Computed values

crystal & space group & method & formation energy per atom [eV/atom] \\
\hline
Na2Ti3Cl8 & No. 166 & r2SCANh & -1.98 \\
WFeBi2 & P-3m1 & r2SCAN+rVV10 & 0.78 \\
Li2AgF6 & No. 12 & r2SCAN & -1.96 \\
Sc16RhGa6Al9 & No. 225 & r2SCAN & -0.55 \\
CuMgCoO3 & No. 5 & r2SCAN+U & -1.67 \\
Ca7Cu17O24 & No. 25 & r2SCAN+U & -1.51 \\
CaTaWC & Amm2 & r2SCAN & -0.31 \\
KBa3CrTiRu2O12 & No. 67 & r2SCAN & -2.39 \\